Simulation summary

CHCHCHC* dissociation into CHCHC* and CH* on Ru(0001)
functional: harmonic transition-state theory on r²SCAN+rVV10//rev-vdW-DF2
remark: the same calculation in rev-vdW-DF2 missed its lab check on barriers
log10 of the forward rate constant in s⁻¹ (200 °C): 4.0
log10 of the forward rate constant in s⁻¹ (300 °C): 5.6
log10 of the forward rate constant in s⁻¹ (400 °C): 6.7
log10 of the backward rate constant in s⁻¹ (300 °C, per site at unit coverages): 4.1

reaction Mo(CH2CHCH2)Cp(CO)2* + O* → Mo(CH2CHCH2)(CO)2* + cyclo[CH(O)CHCHCHCH]* on Mo(110)
functional: harmonic transition-state theory on rev-vdW-DF2
remark: this method missed its lab check on barriers; the saddle is only one stage's, and another may be higher; DFT didn't follow the whole path
log10 of the forward rate constant in s⁻¹ (200 °C, per site at unit coverages): -23.9
log10 of the forward rate constant in s⁻¹ (300 °C, per site at unit coverages): -17.5
log10 of the forward rate constant in s⁻¹ (400 °C, per site at unit coverages): -13.0
log10 of the backward rate constant in s⁻¹ (300 °C, per site at unit coverages): -8.0

BOC(CH3)(CHC(CH3)(O))_ad → acac_ad + B_ad on rhodium (111), acac: acetylacetonate
functional: harmonic transition-state theory on r²SCAN+rVV10//rev-vdW-DF2
remark: the same calculation in rev-vdW-DF2 missed its lab check on barriers; a much lower path may exist; the slab's lower magnetic state isn't used
log10 of the forward rate constant in s⁻¹ (200 °C): -3.5
log10 of the forward rate constant in s⁻¹ (300 °C): -0.7
log10 of the forward rate constant in s⁻¹ (400 °C): 1.3
log10 of the backward rate constant in s⁻¹ (300 °C, per site at unit coverages): 7.3

dissociation of adsorbed CH2C(C)OH into adsorbed CHC(C)OH and H on Ir(211)
functional: harmonic transition-state theory on optB88-vdW//rev-vdW-DF2
remark: the same calculation in rev-vdW-DF2 missed its lab check on barriers
log10 of the forward rate constant in s⁻¹ (200 °C): 12.9
log10 of the forward rate constant in s⁻¹ (300 °C): 13.0
log10 of the forward rate constant in s⁻¹ (400 °C): 13.0
log10 of the backward rate constant in s⁻¹ (300 °C, per site at unit coverages): 4.9